Computed values

crystal & space group & system & functional & remark & substitution energy [eV] \\
\hline
CdZn3Si2O8 & No. 44 & Sn incorporated on the Si sublattice, 1 in 4 & r2SCAN & doubtful & 3.05 \\